{"compound": "La2P4O8BrCl", "space_group": "I4/mmm, no. 139", "method": "MACE-MPA-0 (machine-learned potential)", "volume [Å³ per atom]": 14.3}